Simulation summary

TiSi₂ (Fddd), C54-type structure, setting with b < a < c, [100] tensile loading, remaining stresses relaxed to zero / r²SCAN (remark: this method missed its lab check) / ideal tensile strength σ_ideal at the first Cauchy stress maximum: 20.8 GPa / ideal strength to Young's modulus ratio: 0.064